In3 Rh2 Zr3 (space group P-62m) | r2SCAN | average QTAIM atomic volume of Zr: 14.8 Å^3 | average QTAIM atomic volume of Rh: 22.3 Å^3 | average QTAIM atomic volume of In: 23.7 Å^3
Ce1 Np2 Rb3 S6 (space group C2/m) | r²SCAN+rVV10 | 300 K effective density of valence-band states NV: 8.4e+20 per cm³ | energy separation to the next valence band of the same spin: 0.11 eV | E_VBM − E_VBM(opposite spin): 2.29 eV